First-principles data

Within GGA-PBEsol, Hf2Zr3TiN6 [P3m1] is found to have an electronic density of states near the Fermi level (within about 0.4 eV) of 0.334 states/eV per atom.

Within MACE-MPA-0 (machine-learned potential), LiCdPtSn [No. 216] is found to have an incompressibility of 83 GPa.

Within HSE, Ta2NbVO10 [No. 6] is found to have a calculated band-gap energy of 2.78 eV.

Within PET-OMAD-S (machine-learned potential), ordered Ge1.5Si0.5C [No. 194] is found to have an average volume per atom of 12.8 A^3/atom.